WC predicts that rhombohedral Cd<sub>4</sub>PbS<sub>4</sub>Se (space group R3m, No. 160) has an effective mass of electrons of 0.21 mₑ.